The (100) surface of Zn3In2GaAs3Te3 (Pmm2) was studied in r2SCAN+rVV10, where its specific surface energy equals 0.6 J/m².
The (10-14) surface of sodium scandium zirconium sulfide Na3Sc8Zr3S16 (R3m, No. 160) was studied in PBEsol, where its specific surface energy equals 0.6 J/m².
The (0001) surface of MgCu3 intermetallic (R3m, No. 160) was studied in r²SCAN, where its specific surface energy equals 1.4 J/m².
The (010) surface of sodium titanium oxide Na2TiO3 (Cc, No. 9) was studied in r²SCAN, where its specific surface energy equals 0.7 J/m².
Within r²SCAN, the (0001) surface of mercury hafnium nitride Hg4Hf5N4 (P63/mmc, No. 194) is found to have a specific surface energy of 0.5 J/m².
The (001) surface of BaB2O4 (P21/c) was studied in r2SCAN+rVV10, where its specific surface energy equals 0.9 J/m².
Within r2SCAN+rVV10, the (011) surface of MgCoGa4 intermetallic (Pmma, No. 51) (without spin polarization) is found to have a specific surface energy of 1.1 J/m².
The (10-12) surface of yttrium cobalt germanide Y3Co8Ge (P63/mmc, No. 194) was studied in r²SCAN, where its specific surface energy equals 1.6 J/m².
Within r²SCAN, the (01-15) surface of silver aluminum carbide Ag2Al3C (P-3m1, No. 164) is found to have a specific surface energy of 1.0 J/m².
Within r²SCAN, the (151) surface of NbW2B (Cmcm) is found to have a specific surface energy of 3.6 J/m².
The (10-12) surface of cadmium scandium hafnium nitride CdScHf2N2 (P63/mmc, No. 194) was studied in LDA, where its specific surface energy equals 2.0 J/m².
The (311) surface of NiSi2 (Fm-3m) (no spin) was studied in r²SCAN, where its specific surface energy equals 1.4 J/m².
Within r2SCAN+rVV10, the (20-3) surface of Tl3CdBr2Cl3 (C2/m) is found to have a specific surface energy of 0.2 J/m².
Within r²SCAN, the (112) surface of tantalum ruthenium tin telluride Ta2Ru2SnTe (I-42d, No. 122) (remark: may be polar) is found to have a specific surface energy of 2.0 J/m².
The (010) surface of NaSn2O3(OH)3 (Cm, No. 8) was studied in r2SCAN+rVV10, where its specific surface energy equals 1.8 J/m².
The (0001) surface of hafnium mercury nitride Hf5Hg3N3 (P63mc, No. 186) was studied in r²SCAN, where its specific surface energy equals 0.9 J/m².
Within r²SCAN, the (100) surface of CoAl3 intermetallic (Pnma, No. 62) (without spin polarization) is found to have a specific surface energy of 1.7 J/m².
The (10-13) surface of CuBe2AlO4 (P-3m1) was studied in r²SCAN, where its specific surface energy equals 1.7 J/m².
Within r²SCAN, the (110) surface of NdAcON (P4/mmm, No. 123) is found to have a specific surface energy of 0.8 J/m².
Within r2SCAN+rVV10, the (0001) surface of tantalum selenide TaSe (R-3m, No. 166) is found to have a specific surface energy of 0.2 J/m².
The (120) surface of SiN (Pnnm) was studied in r²SCAN (remark: may be polar), where its specific surface energy equals 2.1 J/m².
Within r2SCAN+rVV10, the (102) surface of Al3SbP2 (P-421m, No. 113) (remark: may be polar) is found to have a specific surface energy of 1.2 J/m².
Within r2SCAN+rVV10, the (10-17) surface of Sr4Ca3Cd4Sb4Te5 (R-3m, No. 166) (remark: perhaps lowered by a distortion) is found to have a specific surface energy of 0.7 J/m².
Within r2SCAN+rVV10, the (011) surface of In3GaSe3 (Pnnm) is found to have a specific surface energy of 0.5 J/m².
The (11-20) surface of indium gallium selenide InGa3Se5 (P3m1, No. 156) was studied in r2SCAN+rVV10, where its specific surface energy equals 0.6 J/m².
Within r²SCAN, the (21-30) surface of Be3N2 (P63/mmc) is found to have a specific surface energy of 1.8 J/m².
The (110) surface of Al2CTe (I-42d, No. 122) was studied in r²SCAN, where its specific surface energy equals 1.1 J/m².
Within r2SCAN+rVV10, the (201) surface of TlLaMgTeO6 (P4/nmm, No. 129) is found to have a specific surface energy of 1.1 J/m².
Within r²SCAN, the (001) surface of thorium germanate (ThGeO4) (I41/a, No. 88) is found to have a specific surface energy of 1.1 J/m².
The (010) surface of Co2GeAs3 (P21, No. 4) was studied in r²SCAN, where its specific surface energy equals 1.3 J/m².
Within r²SCAN, the (0001) surface of CrSi2-type WAl2 (P6222, No. 180) is found to have a specific surface energy of 2.0 J/m².
The (001) surface of lanthanum rhodium germanide LaRhGe (P4/nmm, No. 129) was studied in r²SCAN, where its specific surface energy equals 0.4 J/m².